Computed values

| crystal | symmetry | system | theory | r2SCAN-BTE phonon thermal conductivity at room temperature, maximised over all directions [W/m·K] | r2SCAN-BTE orientationally averaged lattice thermal conductivity at room temperature in the isotopically pure limit [W/m·K] | four-phonon scattering rate of heat-carrying phonons normalized to their total rate at room temperature (Boltzmann equation, r2SCAN functional) [%] | phonon mean free path at 50% cumulative lattice thermal conductivity at room temperature (BTE, r2SCAN) [nm] | lattice thermal conductivity along the a axis at room temperature from the Boltzmann transport equation with r2SCAN [W/m·K] | lattice thermal conductivity along the b axis at room temperature (BTE, r2SCAN) [W/m·K] |
|---|---|---|---|---|---|---|---|---|---|
| SnLa2O5 | Pnma | temperature: 300 | DFT-r2SCAN | 7.21 | 4.69 | 9.1 | 61.7 | 3.61 | 7.21 |